| compound | space group | system | method | remark | result |
|---|---|---|---|---|---|
| Tb2Ni2Sn(100) surface | P4/mbm, tetragonal | outermost layer Tb, subsurface Ni | DFT (r2SCAN) | - | E_vac − E_F 2.96 eV |
| chromium gallium carbide(10-11) surface | P63/mmc, hexagonal | outermost layer Cr, subsurface C and, on the other side, outermost layer Ga, subsurface Cr and C | DFT (r2SCAN) | - | γ_avg 2.00 J m⁻²; mean direction-averaged surface stress (tensile positive) 1.7 N/m |
| orthorhombic perovskite TbRhO3(100) surface | - | outermost layer 2 O, subsurface Tb | DFT (r2SCAN) | - | surface energy 1.86 J m⁻² |
| copper(II) hexafluorozirconate | P-1, triclinic | - | DFT (r2SCAN) | - | calculated smallest direct gap 1.18 eV |
| BaVO2(AsO4) | P21/c, monoclinic | (010) surface, outermost layer O, subsurface Ba, from the bulk band edges | DFT (r2SCAN) | - | electron affinity (EA) 3.86 eV |
| Sc2Mg2CuAu2Zn | P-4m2 | (101) surface, ending in half a plane of CuZn over 2 Sc | DFT (r2SCAN) | - | E_vac − E_F 3.39 eV |
| Sr2MgAs2 | Cmc21, orthorhombic | Pm on the Sr site (Pm(Sr)), on the 4a site, fractional coordinates 0, 0.04, 0 | r2SCAN+rVV10 with HSE06 band edges | 4f levels left out | trap level E_t − E_v (+/0) 1.82 eV; trap depth E_c − E_t (+/0) 0.03 eV |
| zircon-type ScPO4 | I41/amd | interstitial O | hybrid DFT (HSE06) | - | trap level E_t − E_v (+/0) 1.03 eV; trap depth E_c − E_t (+/0) 5.66 eV; trap level E_t − E_v (0/2-) 3.62 eV; trap depth E_c − E_t (0/2-) 3.08 eV |
| Bi2NiGaO6(0001) surface | R3, rhombohedral | outermost layer Ga, subsurface 3 O, from the bulk band edges | DFT (r2SCAN) | - | ionization potential 4.93 eV |
| CuGeF6(010) surface | P-1, triclinic | outermost layer F, subsurface 2 F | DFT (r2SCAN) | - | local magnetic moment of the topmost Cu atoms 0.79 μB |
| LaIr2Ge2(101) surface | P4/nmm, tetragonal | outermost layer IrGe, subsurface IrGe and IrGe | DFT (r2SCAN) | - | E_vac − E_F 4.96 eV |
| La3CuSiSe7 | P63, hexagonal | Zr on the La site (Zr(La)), in the growth regime where the defect forms most readily | r2SCAN+rVV10 with HSE06 band edges | - | formation energy with the Fermi level at midgap 0.99 eV |